CdHgS2 [R3m], (11-20) surface, 6.2 Å film
functional: DFT (PBEsol)
γ_surf: 0.37 J/m^2

Zr₂CS MAX phase, (112̄0) face, d_slab = 3.4 Å
functional: PET-OMat-S (machine-learned potential)
γ_surf: 1.67 J/m^2